DFT results

KNaLi2Se2 in P4mm, Sb substituting for Se (site 1 of 2), 1 in 8 by PW91 (remark: doubtful: it includes the strain energy of another functional's geometry) → substitutional energy 3.23 eV
L10 FePt in P4/mmm, (101) surface, 4.4 Å film by PBE → E_vac − EF 4.76 eV
InAlPAs in No. 160, (112̄0)-oriented surface, 8.1 Å thick layer by HSE06 → theoretical lowest direct bandgap 2.405 eV
TaPt3SSe7 in P3m1, neutral Pt vacancy (site 2 of 3), 36-atom cell by PBE+D3(BJ) → average outward relaxation of the first-neighbor shell around the defect 0.004 Å, largest host-atom relaxation distance 0.093 Å